crystal  symmetry  theory  T_c (aniso. Eliashberg) [K]
rhombohedral Ta2V3Os  R-3m, #166  anisotropic Eliashberg theory in PBEsol  0.3
cubic RaAc3  Pm-3m, #221  anisotropic Eliashberg theory in PBEsol  5.1
hexagonal BaCdGe  P-6m2, #187  anisotropic Eliashberg theory in PBEsol  0.4
tetragonal LiNiAl5  P4/mmm, #123  anisotropic Eliashberg theory in PBEsol  0.0
tetragonal Ni5GaP  P4/mmm, #123  anisotropic Eliashberg theory in PBEsol  0.0
B2 MgRh  -  anisotropic Eliashberg theory in PBEsol  0.0
hexagonal Ba2AlSi3  P-6m2, #187  anisotropic Eliashberg theory in PBEsol  7.8
hexagonal ScBC  P-6m2, #187  anisotropic Eliashberg theory in PBEsol  0.0
cubic Zr3GaH  Pm-3m, #221  anisotropic Eliashberg theory in PBEsol  3.2
tetragonal BaSrHg  I4mm, #107  anisotropic Eliashberg theory in PBEsol  0.0
trigonal LiNb2Se4  P-3m1, #164  anisotropic Eliashberg theory in PBEsol  2.7
rhombohedral HfZrN2  R-3m, #166  anisotropic Eliashberg theory in PBEsol  7.5
Ni3InN  Pm-3m  anisotropic Eliashberg theory in PBEsol  0.2
cubic MgCdGa  F-43m, #216  anisotropic Eliashberg theory in PBEsol  0.0
rhombohedral Ra3BaPt2  R3m, #160  anisotropic Eliashberg theory in PBEsol  0.0
CaRuB  P4/nmm  anisotropic Eliashberg theory in PBEsol  0.2
SrNiSb  I41md  anisotropic Eliashberg theory in PBEsol  0.0
trigonal PdAuPb2  P-3m1, #164  anisotropic Eliashberg theory in PBEsol  1.0
rhombohedral YTaC2  R-3m, #166  anisotropic Eliashberg theory in PBEsol  0.0
cubic Li2MgZn  F-43m, #216  anisotropic Eliashberg theory in PBEsol  0.4
cubic CoRuAl2  Fm-3m, #225  anisotropic Eliashberg theory in PBEsol  0.0
Ni3CdN  Pm-3m  anisotropic Eliashberg theory in PBEsol  9.2
cubic LiRhBeGe  F-43m, #216  anisotropic Eliashberg theory in PBEsol  10.6
cubic HfZr3  Pm-3m, #221  anisotropic Eliashberg theory in PBEsol  11.1